Simulation summary

Formula, Symmetry, Case, Method, Remark, Result, observed
Ti2Ta2Ru3Cu, R3m, -, MACE-MPA-0 (machine-learned potential), -, elastic stiffness c44 11.03 GPa; Hill-averaged Poisson ratio 0.438; aggregate compressional wave velocity VP 4.408 km s⁻¹; aggregate shear-wave velocity VS 1.466 km s⁻¹; Debye temperature derived from elastic moduli 200.5 K, -
tetrataenite (FeNi), -, -, PBEsol, -, density of states within about 0.2 eV of the Fermi energy 0.631 states/eV per atom; ⟨vF⟩ 4.480 10⁵ m/s; spin polarization near EF -34.36 %; max. atomic spin moment ms 2.562 μ_B, "Fe0.5Ni0.5 (alloy, Fm-3m): ordered moment = 2.6 μB (for Fe, neutron diffraction and magnetometry)"
Ir2Pt, I4/mmm, "(100) slab, film thickness 6.8 Å", optB88-vdW, -, density of states within about 0.2 eV of the Fermi energy 1.562 states/eV per atom, -
Na2LiRhH6, Fm-3m, -, HSE06, -, volume per atom 9.4 Å^3/atom, -
BaMg2Zn2Ge2, R-3m, "(11-20) slab, film thickness 6.7 Å", vdW-DF-cx, doubtful: it includes the strain energy of another functional's geometry, surface energy γ 0.81 J/m^2, -
In4GaAs5, I-4, "(100) slab, film thickness 14.2 Å", WC, -, CBM depth below vacuum 3.71 eV, -
Rh3PtTe8, C2/m, "neutral Rh on the Te site (Rh_Te) (site 1 of 3), 36-atom cell, chemical potentials of the pure elements", PET-OMat-S (machine-learned potential), "doubtful: the cell, or its vacuum, may be too small for this result", energy of formation 2.37 eV, -
MgBeCd4Zn2Te8, Cm, -, PBEsol, -, volume per atom 30.8 Å^3/atom, -